First-principles data

According to DFT (r2SCAN), cubic MgAg₂In (Fm3̄m) has an average volume per atom of 18.7 A^3/atom.

At the LAK level, orthorhombic ordered Zr₀.₂Ti₀.₈N (Immm) (+2% (001) biaxial strain) shows an electronic density of states near the Fermi level (within about 0.2 eV) of 0.431 states/eV per atom.

At the PBE+D3(BJ) level, monoclinic Ga₃TeSe₂ (Cm) (-2.4% (001) biaxial strain) shows a lattice constant a of 15.89 Å, a cell length b of 3.795 Å, a length of lattice vector c of 12.10 Å, a theoretical density of 5.410 g/cm3, an average nearest-neighbor distance of 2.477 Å and a shortest Ga–neighbor distance in the first coordination shell of 2.421 Å.

According to rigid-ion Morse (force field), monoclinic MgZnTi₂O₆ (Cm) (remark: doubtful: it relaxed to a cell whose proportions differ from the given one's by over 8%) has an incompressibility of 97 GPa.